DFT results

## Ba2CuPoO6 in Fm-3m, Te substituting for Po, 1 in 4
DFT (PBEsol) results
density of states within about 0.4 eV of the Fermi level: 0.301 states/eV per atom

## LaPd2Al3 in P6/mmm, neutral Al vacancy defect, 36-atom cell
DFT (PBEsol) results
density of states within about 0.4 eV of the Fermi level: 0.510 states/eV per atom

## Mn3Cr5Co in Imm2
r2SCAN meta-GGA results
remark: doubtful
density of states within about 0.4 eV of the Fermi level: 0.722 states/eV per atom
spin polarisation near the Fermi level: -6.66 %
largest spin moment on one atom: 3.413 μB

## Zr10Ga6C in P-31m, neutral Zr vacancy defect (site 1 of 3), 34-atom cell
DFT (PBEsol) results
density of states within about 0.4 eV of the Fermi level: 0.889 states/eV per atom

## MgRh4Zn2In in P4/mmm, Al dopant on a Mg site, 1 in 4
r2SCAN meta-GGA results
density of states within about 0.4 eV of the Fermi level: 0.438 states/eV per atom

## ScZrSi in P4/nmm
vdW-DF-C09 results
density of states within about 0.4 eV of the Fermi level: 0.797 states/eV per atom

## Pt2S3 in C2/m, P substituting for S (site 3 of 3), 1 in 18
r2SCAN meta-GGA results
density of states within about 0.4 eV of the Fermi level: 0.213 states/eV per atom

## LaW17C18 in R3m
r2SCAN meta-GGA results
density of states within about 0.4 eV of the Fermi level: 0.281 states/eV per atom